Crystal  Functional  Remark  Mo_Ru–V_Ru pair migration barrier along [11̄00] [eV]  Mo_Ru–V_Ru pair migration barrier along [112̄2̄] [eV]  Em of the Mo interstitial/interstitialcy along [11̄00] [eV]
Mo migration along the hcp Ru (112̄3)[11̄00] symmetric tilt GB  DFT (r2SCAN)  this method missed its lab check  1.31  1.31  1.01